DFT results

Crystal  Space group  System  Theory  Formation energy [eV]
TaRu2Fe  Fm-3m  neutral Fe-on-Ta antisite, 32-atom cell, from the pure elements  MACE-MPA-0 (machine-learned potential)  1.66